Calculated properties

* gas-phase dipolar dissociation e⁻ + FeCl → Fe⁺ + Cl⁻ + e⁻: CCSD(T)//ωB97X-D3(BJ) (remark: not checked against measurements; a ground state's spin is unsure) thermochemical threshold energy at 0 K 7.80 eV